Simulation summary

1. W₂S₃ (P2₁/m): PBEsol D(E) averaged from about 0.4 eV below to about 0.4 eV above E_F 0.366 states/eV per atom
2. YNiP₂ (I4̄m2), Te incorporated on the P sublattice (Te(P)), 1 out of 18: PBEsol D(E) averaged from about 0.4 eV below to about 0.4 eV above E_F 0.308 states/eV per atom
3. Pd4CuNiIn6 (I4/mmm): HSE06 D(E) averaged from about 0.4 eV below to about 0.4 eV above E_F 0.229 states/eV per atom, maximum zone-centre vibrational frequency of the computational cell 168.9 1/cm, E_mix (ref. Pd₂CuIn₃ and Pd₂NiIn₃, both P4/mmm) -0.345 meV per atom
4. RhSi₂ (Cmce): LDA (remark: doubtful) D(E) averaged from about 0.4 eV below to about 0.4 eV above E_F 0.333 states/eV per atom
5. Y₂Cu₇Al (P4̄m2), Li incorporated on the Cu sublattice (Li(Cu)) (site 2 of 5), 1 out of 28: PBEsol D(E) averaged from about 0.4 eV below to about 0.4 eV above E_F 0.524 states/eV per atom
6. Hf₃Rh₂In₃ (P31m), Zn incorporated on the In sublattice (Zn(In)), 1 out of 18: PBEsol D(E) averaged from about 0.4 eV below to about 0.4 eV above E_F 0.474 states/eV per atom
7. YZrZn (Cmcm), Sc incorporated on the Zr sublattice (Sc(Zr)), 1 out of 12: r2SCAN D(E) averaged from about 0.4 eV below to about 0.4 eV above E_F 0.807 states/eV per atom
8. Cu₂Si (P4/nmm): HSE06 D(E) averaged from about 0.4 eV below to about 0.4 eV above E_F 0.244 states/eV per atom
9. SrMg₉Y₂ (C2/m), Ca incorporated on the Mg sublattice (Ca(Mg)) (site 2 of 3), 1 out of 27: HSE06 D(E) averaged from about 0.4 eV below to about 0.4 eV above E_F 0.659 states/eV per atom
10. CoFePd3Ni3 (P4mm): r2SCAN D(E) averaged from about 0.4 eV below to about 0.4 eV above E_F 1.065 states/eV per atom, near-E_F spin polarization -72.17 %, highest spin magnetic moment among all atomic sites 3.385 μ_B
11. SrYZn₂Ga₂ (C2/m), Ta incorporated on the Sr sublattice (Ta(Sr)), 1 out of 4: HSE06 D(E) averaged from about 0.4 eV below to about 0.4 eV above E_F 0.261 states/eV per atom
12. Au₃Ag₂Bi₃ (P6₃/mcm), neutral antisite Ag on the Au sublattice (Ag(Au)), supercell of 32 atoms: r2SCAN (remark: doubtful: the cells may differ in a second way, such as a distortion that only some of them made, so their differences needn't come from the stated change) D(E) averaged from about 0.4 eV below to about 0.4 eV above E_F 0.340 states/eV per atom
13. Mg₃Pd₄In₂ (P3̄m1), neutral antisite Pd on the In sublattice (Pd(In)), supercell of 36 atoms: r2SCAN D(E) averaged from about 0.4 eV below to about 0.4 eV above E_F 0.348 states/eV per atom
14. ScIr₂Ga₄ (R3̄m): HSE06 D(E) averaged from about 0.4 eV below to about 0.4 eV above E_F 0.347 states/eV per atom
15. D022 VAl₃, Ir incorporated on the vanadium sublattice (Ir(V)), 1 out of 9: r2SCAN+SOC D(E) averaged from about 0.4 eV below to about 0.4 eV above E_F 0.272 states/eV per atom
16. RhPtCu₂ (Cm), Au incorporated on the Pt sublattice (Au(Pt)), 1 out of 9: HSE06 D(E) averaged from about 0.4 eV below to about 0.4 eV above E_F 0.552 states/eV per atom